First-principles data

1. SnAsSe3, 2D sheet, 2L, parallel orientation, Se eclipsing Se: DFT (LDA) theoretical bandgap energy 0.00 eV
2. TiO [P-62m]: rSCAN DOS within ~0.4 eV of EF 0.201 states/eV per atom